Simulation summary

At the HSE03 level, AgNiZn2 (space group P4/mmm) shows a calculated band gap of 0.00 eV.

According to SevenNet-l3i5 (machine-learned potential), Ti4MoWC4 (space group Pm) has a volume of 12.0 Å³ per atom.

At the LDA level, orthorhombic Si1 Te2 (space group Ibam, No. 72) (-0.75% equibiaxial strain in (001)) shows an energy relative to the unstrained cell of 0.576 meV/atom and a mean in-plane stress, positive in tension of -0.281 GPa.

At the r2SCAN+D3(BJ) level, monoclinic Cu2 S1 Se3 Si1 Zn1 (space group Cm, No. 8) (+0.8% equibiaxial strain in (001)) shows a volume of 20.0 Å³ per atom.